- MoS$_2$Se$_2$W (P3m1), Te substituting for S (next to 3 W), 1-in-8 replacement: PBE+D3(BJ) substitutional energy 1.44 eV
- AlIn$_3$N$_4$ (Pm), Ge substituting for Al, 1-in-4 replacement: PET-OMAD-S (machine-learned potential) substitutional energy 2.16 eV
- YCoGa5 (P4/mmm), Ca substituting for Y, 1 in 4: PBEsol (remark: doubtful: it includes the strain energy of another functional's geometry) substitutional energy 0.93 eV
- HfS$_4$Sn (P2/m), Nb substituting for Hf, biaxially strained by +1.5% in (100) (hexagonal {0001}), doped at 1 in 4: PET-MAD-S 1.6+D3(BJ) (machine-learned potential) substitutional energy 1.91 eV
- CdHgSeTe (R3m), In substituting for Cd, 1-in-7 replacement: LDA (remark: doubtful: it includes the strain energy of another functional's geometry) substitutional energy 0.30 eV
- Al$_2$LaO$_6$Y (R32), Pb substituting for Al, 1-in-8 replacement: r²SCAN substitutional energy 9.31 eV
- Ge2Si3 (P-1), As substituting for Ge (next to 2 Ge and 2 Si), 1 in 16: PBE substitutional energy 0.47 eV
- Ge$_3$SSe$_3$Sn (Pm), Bi substituting for Ge (next to 1 S and 2 Se), 1-in-12 replacement: SevenNet-l3i5 (machine-learned potential) (remark: doubtful: it includes the strain energy of another functional's geometry) substitutional energy -0.07 eV
- HgMgS$_2$ (R3m), Tl substituting for Hg, +1.5% equibiaxial strain in (0001) ∥ cubic {111}, replacing 1 in every 7: PET-OMAD-S (machine-learned potential) substitutional energy 0.39 eV
- B3 aluminium arsenide, Si substituting for Al, 1-in-16 replacement: r²SCAN substitutional energy 2.35 eV
- B2 RuZr (Pm$\bar{3}$m), W substituting for Zr, 1-in-16 replacement: PBEsol (remark: doubtful: it includes the strain energy of another functional's geometry) substitutional energy 2.13 eV
- ScInO3 (R3c), Zn substituting for In, 1 in 8: PET-OMat-S (machine-learned potential) substitutional energy 1.67 eV
- In₂GaAlN₄ (I4̄), Si_{In} center (site 2 of 2), site fraction 1/8: PBEsol substitutional energy -1.28 eV
- zinc-blende GeSi, N substituting for Ge, 1-in-16 replacement: PBE substitutional energy 1.62 eV
- MoO$_6$W (P4mm), Ta substituting for W, 1-in-4 replacement: rev-vdW-DF2 (remark: doubtful: it includes the strain energy of another functional's geometry) substitutional energy -0.88 eV
- S$_3$TeW$_2$ (P3m1), Cl substituting for S (site 3 of 3), 1-in-12 replacement: PET-OMAD-S (machine-learned potential) (remark: doubtful: it includes the strain energy of another functional's geometry) substitutional energy 1.09 eV
- SrSi2 (P4332), As substituting for Si, 1 in 16: PBEsol substitutional energy -0.09 eV
- AsGaIn$_2$P$_2$ (P3m1), Pb substituting for In (site 4 of 4), 1-in-12 replacement: PBE+D3(BJ) (remark: doubtful: it includes the strain energy of another functional's geometry) substitutional energy 1.45 eV
- AlGaInP$_3$ (Imm2), Se substituting for P (next to 2 Al and 2 In), 1-in-15 replacement: PET-OMat-S (machine-learned potential) substitutional energy -0.13 eV
- alpha-diplatinum silicide, Bi substituting for Si, 1-in-8 replacement: revTPSS (remark: doubtful: it includes the strain energy of another functional's geometry) substitutional energy 3.57 eV
- β-GaSe (P63/mmc), I substituting for Se, under +2.4% of biaxial strain in the (0001) plane, 1 in 16: r²SCAN+D3(BJ) (remark: doubtful: it includes the strain energy of another functional's geometry) substitutional energy 1.43 eV
- BiSbSeTe$_2$ (R3m), As substituting for Se, 1-in-7 replacement: rVV10 (remark: doubtful: it includes the strain energy of another functional's geometry) substitutional energy 1.33 eV
- Ge$_3$Si$_7$ (Cm), Al substituting for Ge (site 1 of 3), 1-in-9 replacement: PBEsol (remark: doubtful: it includes the strain energy of another functional's geometry) substitutional energy 0.79 eV
- Ge2SiC (P3m1), Sb substituting for Ge (next to 1 C), 1 in 18: LDA substitutional energy 1.88 eV
- TaSi2 (P3112), Mo substituting for Ta, 1 in 9: PBE (remark: doubtful: it includes the strain energy of another functional's geometry) substitutional energy 0.17 eV
- BaGa$_2$H$_2$ (P$\bar{3}$m1), C substituting for H, 1-in-12 replacement: PBE substitutional energy 4.44 eV
- NbSe$_2$TaTe$_2$ (P$\bar{6}$m2), As substituting for Se, 1-in-8 replacement: PBE (remark: doubtful: it includes the strain energy of another functional's geometry) substitutional energy 1.19 eV
- HfSi$_2$Zr (P2$_1$/m), In substituting for Si (next to 3 Hf, 2 Si and 4 Zr), 1-in-16 replacement: MACE-MPA-0 (machine-learned potential) substitutional energy 2.18 eV
- ZrGeO$_4$ (zirconium orthogermanate) (F222), F substituting for O (3-fold site), 1 in every 20, with +1.5% equibiaxial strain parallel to (110) in the ordered crystal's frame: SevenNet-0 (machine-learned potential) substitutional energy -0.88 eV
- Al$_4$Cu$_3$LiO$_8$ (C2), Zn substituting for Al (site 1 of 3), 1-in-8 replacement: PBE+D3 (remark: doubtful: it includes the strain energy of another functional's geometry) substitutional energy 3.90 eV
- α-elemental gallium, substitutional Sn, 1-in-32 replacement: PBE+D3 (remark: doubtful: it includes the strain energy of another functional's geometry) substitutional energy 0.17 eV
- AsCuMg (P4/nmm), Be substituting for Cu, 1-in-8 replacement: PBE substitutional energy 0.85 eV